| formula | space group | system | functional | result |
|---|---|---|---|---|
| In4Bi | P-3m1 | - | PBEsol+D3 | near-Fermi-level density of states (DOS, window half-width ≈ 0.2 eV) 0.438 states/eV per atom |
| tetragonal CoCuAl₂ | P4/mmm, #123 | in the TiCuAl₂ lattice | DFT-LDA | near-Fermi-level density of states (DOS, window half-width ≈ 0.2 eV) 0.705 states/eV per atom; average electron speed at the Fermi level 4.082 10⁵ m/s; maximum local spin moment 0.000 μB |
| Mg3Au2Ag3 | P-62m | - | HSE06 hybrid DFT | near-Fermi-level density of states (DOS, window half-width ≈ 0.2 eV) 0.224 states/eV per atom |
| tetragonal Ta₃Cr₂ | I4/mmm, #139 | - | HSEsol | near-Fermi-level density of states (DOS, window half-width ≈ 0.2 eV) 0.888 states/eV per atom |
| orthorhombic Ta₃Ga | Pmmn, #59 | - | HSE06 hybrid DFT | near-Fermi-level density of states (DOS, window half-width ≈ 0.2 eV) 0.574 states/eV per atom |
| monoclinic Ca₂Mg₃Pd₂ | C2/m, #12 | under biaxial strain of +2% in the (001) plane | r²SCAN+rVV10 | near-Fermi-level density of states (DOS, window half-width ≈ 0.2 eV) 0.497 states/eV per atom; strain energy Es 3.981 meV/atom; mean biaxial stress (tension positive) 1.319 GPa |
| Tl4SbBi3 | P-43m | - | DFT-LDA | near-Fermi-level density of states (DOS, window half-width ≈ 0.2 eV) 0.168 states/eV per atom |
| MnVF6 | R-3 | - | r2SCAN meta-GGA | near-Fermi-level density of states (DOS, window half-width ≈ 0.2 eV) 0.499 states/eV per atom; spin polarisation in the vicinity of the Fermi level 100 %; maximum local spin moment 4.162 μB |